A (001) slab of orthorhombic Sc3Ni2Si3 (Cmcm) (no spin) was studied in r2SCAN, where its surface energy equals 1.6 J m⁻². Within r²SCAN+rVV10, hexagonal TaNb3Te8 (P-6m2) is found to have a rigidity modulus of 22 GPa and an E of 54 GPa. Within r2SCAN, trigonal Sm2CuIn3 (P3m1) is found to have a rigidity modulus of 44 GPa and an E of 108 GPa. Within r2SCAN, a (112) slab of tetragonal La2MoO6 (I41/acd) is found to have a surface energy of 0.7 J m⁻². Within r2SCAN, tetragonal Fe47AlGe16 (I4/mmm) is found to have a total magnetic moment per atom of 1.9 μ_B/atom. Within PET-MAD, the (100) surface of CoP3 (Im-3) is found to have a non-dissociative CH4 adsorption energy for structures optimised and evaluated with a machine-learning interatomic potential of -0.10 eV. Within r2SCAN, monoclinic Ca2BiMnO6 (P21/c) is found to have a rigidity modulus of 73 GPa and an E of 190 GPa. Within r²SCAN+rVV10, monoclinic Sc3SiSe2 (C2/c) is found to have a theoretical density of 4.38 g/cm³, a decomposition energy ΔE_d (compound minus competing phases) of -2 meV atom⁻¹, an atomization energy per atom of 5.38 eV atom⁻¹ and a N(E_F) of 0.31 per eV per atom. Within r2SCAN, triclinic Y6Bi17FeO36 (P1) is found to have a formation energy per atom of -1.9 eV atom⁻¹. tetragonal LiBa16Ag7Sc8O32 (I4/mmm) was studied in r2SCAN, where its total magnetic moment per atom equals 0.0 μ_B/atom. Within RPBE, a (111) slab of cubic Li2PdSn (F-43m) is found to have an E_ad of H using RPBE of -0.23 eV. Within r2SCAN, tetragonal BaScNi4P4 (P4/mmm) is found to have a theoretical density of 5.78 g/cm³, a decomposition energy ΔE_d (compound minus competing phases) of 27 meV atom⁻¹, an atomization energy per atom of 4.76 eV atom⁻¹ and a N(E_F) of 0.56 per eV per atom. A (112) slab of orthorhombic Ba3Ag4Cd4 (Immm) was studied in r2SCAN, where its surface energy equals 0.5 J m⁻². BaTe2O6 (Cmcm) was studied in PBEsol, where its total magnetic moment per atom equals 0.0 μ_B/atom. Within the study of doping limits (r²SCAN+rVV10, against HSE06's band edges), Y2CS (R-3m) is found to have an n-type Fermi-level limit below E_C of -1.37 eV, an E_F − E_V at the p-type doping limit of 0.50 eV and a larger of the n-type and p-type doping limits of 0.50 eV. AgMgInSe3 (Cm) was studied in HSE06, where its average volume per atom equals 28 Å^3/atom.